Computed values

HfZrC2 (space group R-3m), N on the C site, substituted fraction x = 1/14 by MACE-MPA-0 (machine-learned potential) → energy of substitution -2.06 eV
SrSiO3 (space group Pm-3m), Sb substituting for Si, 1 in 8 by r²SCAN+D4 (remark: doubtful: it includes the strain energy of another functional's geometry) → energy of substitution 5.72 eV
TaWS2Se2 (space group P3m1), P on the S site (next to 3 Ta), substituted fraction x = 1/8 by PBE+D3(BJ) → energy of substitution 2.01 eV
Al4PAs2Sb (space group Pmm2), S on the P site, substituted fraction x = 1/4 by PBEsol → energy of substitution 0.30 eV
Ba3SrS4 (space group Pm-3m), La on the Sr site, substituted fraction x = 1/4 by PW91 (remark: doubtful: it includes the strain energy of another functional's geometry) → energy of substitution 0.38 eV
WMoS4 (space group P-3m1), Br on the S site (site 3 of 4), substituted fraction x = 1/32 by r²SCAN+D3(BJ) → energy of substitution 2.07 eV
Ga4SnO8 (space group C2/m), Al on the Ga site (4-fold site), substituted fraction x = 1/8 by PET-MAD-S 1.6 (machine-learned potential) → energy of substitution -2.90 eV
B20 cobalt monosilicide (space group P213), Mn on the Co site, substituted fraction x = 1/16 by MACE-MPA-0 (machine-learned potential) → energy of substitution 0.30 eV
BaFe2Al9 (space group P6/mmm), Ni on the Fe site, substituted fraction x = 1/4 by r2SCAN → energy of substitution -1.35 eV
SnSiO4 (space group Cmmm), N on the O site (3-fold site), substituted fraction x = 1/16 by SevenNet-l3i5 (machine-learned potential) → energy of substitution 4.40 eV
TaSiAs (space group P4/nmm), Mn substituting for Ta, 1 in 8 by PBEsol → energy of substitution 1.70 eV
Ge3Si (space group R3m), Sb substituting for Ge (next to 4 Ge), 1 in 21 by r2SCAN (remark: doubtful) → energy of substitution 1.07 eV
SiGe (space group Cm), In on the Si site (site 4 of 5), substituted fraction x = 1/15 by rev-vdW-DF2 (remark: doubtful) → energy of substitution 0.88 eV
ScAlSe3 (space group P3m1), Sn substituting for Al, 1 in 7 by LDA (remark: doubtful: it includes the strain energy of another functional's geometry) → energy of substitution 2.21 eV
Hf2Ta3NbC6 (space group Pm), F on the C site (site 2 of 6), substituted fraction x = 1/12 by SevenNet-0 (machine-learned potential) → energy of substitution -1.99 eV
theta-Al2Cu, Pd on the Cu site, substituted fraction x = 1/8 by PBEsol → energy of substitution -1.17 eV
HfTiSi2 (space group Pmc21), Ag on the Ti site, substituted fraction x = 1/8 by r²SCAN+rVV10 (remark: doubtful: it includes the strain energy of another functional's geometry) → energy of substitution 3.41 eV
In3GaN4 (space group P-43m), Pb on the In site, substituted fraction x = 1/12 by PBEsol (remark: doubtful) → energy of substitution 1.77 eV
BeZn4SeTe4 (space group Cm), Sb on the Zn site (site 4 of 4), substituted fraction x = 1/12 by MACE-MPA-0 (machine-learned potential) → energy of substitution 2.43 eV
Zr3CN2 (space group I4/mmm), O on the N site, substituted fraction x = 1/10 by WC (remark: doubtful: it includes the strain energy of another functional's geometry) → energy of substitution -1.35 eV
PbSb2Te4, Ag substituting for Pb in a sheet, 1 in 4 by SevenNet-0 (machine-learned potential) → energy of substitution 0.70 eV
Zn5Se2Te3 (space group F222), As on the Te site (site 1 of 2), substituted fraction x = 1/9 by PBE → energy of substitution 1.29 eV
rutile-type cobalt(II) fluoride, Al on the Co site, -1.6% (001) epitaxial strain, dopant fraction 1/8 by r2SCAN (remark: doubtful: it includes the strain energy of another functional's geometry) → energy of substitution -4.00 eV
rock-salt sodium iodide, Ag on the Na site, substituted fraction x = 1/16 by PBEsol → energy of substitution 2.38 eV